Within HSE06, CoCu2Al [C2/m] is found to have an average DOS within approximately ±0.2 eV of the Fermi level of 0.267 states/eV per atom, a near-EF spin polarization of -15.15 % and a highest spin moment of any atom of 1.854 μB.
Within HSE06, the (110) surface of Hf3ZrC4 [P4/mmm] (4.6 Å film) is found to have an average DOS within approximately ±0.2 eV of the Fermi level of 0.068 states/eV per atom.
The (100) surface of LaAuZn2Ge [I4mm] (4.2 Å thick film) was studied in AM05, where its average DOS within approximately ±0.2 eV of the Fermi level equals 0.708 states/eV per atom.
Within r2SCAN, the (001) surface of Ca3Mg4 [I4/mmm] (14.7 Å thick film) (remark: doubtful) is found to have an average DOS within approximately ±0.2 eV of the Fermi level of 0.546 states/eV per atom.
LaScNi2Ga2 [P-3m1] was studied in LDA, where its average DOS within approximately ±0.2 eV of the Fermi level equals 0.897 states/eV per atom.
The (11-20) surface of Rh2Co4Pt [R3m] (5.2 Å thick film) was studied in PBEsol, where its average DOS within approximately ±0.2 eV of the Fermi level equals 1.267 states/eV per atom, its near-EF spin polarization equals -37.79 % and its highest spin moment of any atom equals 1.999 μB.
Within r2SCAN, Sc3RhCo2Ge3 [Amm2] is found to have an average DOS within approximately ±0.2 eV of the Fermi level of 0.420 states/eV per atom.
The (11-20) surface of Au3Ag2Sn3 [P63/mcm] (8.2 Å thick film) was studied in r2SCAN (remark: doubtful: the cells may differ in a second way, such as a distortion that only some of them made, so their differences needn't come from the stated change), where its average DOS within approximately ±0.2 eV of the Fermi level equals 0.320 states/eV per atom.
The (10-10) surface of TaRu5 [P-62m] (4.1 Å film) was studied in PBEsol, where its average DOS within approximately ±0.2 eV of the Fermi level equals 1.302 states/eV per atom.
Within HSE06, the (100) surface of Ir8Cu [I4/mmm] (16.2 Å thick film) is found to have an average DOS within approximately ±0.2 eV of the Fermi level of 0.841 states/eV per atom.
Within MGGAC, the (110) surface of MgHfZrPd [P4mm] (13.8 Å thick film) is found to have an average DOS within approximately ±0.2 eV of the Fermi level of 0.727 states/eV per atom.
Within HSE06, Mg2Rh [P-62m] is found to have an average DOS within approximately ±0.2 eV of the Fermi level of 0.267 states/eV per atom.